Simulation summary

* VNb3O8 in P-4m2: DFT (r2SCAN) largest atomic moment 1.62 μB, magnetisation 0.02 T, size of the spin polarisation at Fermi level 30 %, lead of parallel spins over the best other order -21 meV per magnetic atom